| Formula | Case | Method | Remark | Net Bader charge on the adsorbate [e] | Work function change on adsorption [eV] | Highest harmonic wavenumber of the adsorbate [cm-1] |
|---|---|---|---|---|---|---|
| CH3O adsorbed on the Al-terminated Al3Ta(110) surface pre-covered by 10.8 O nm⁻² | 1.4 nm² cell | rev-vdW-DF2 | the surface itself rearranges; the layer rearranges into a lower form than its reference; the layer has a lower arrangement that the search missed | -0.90 | -0.24 | 3041 |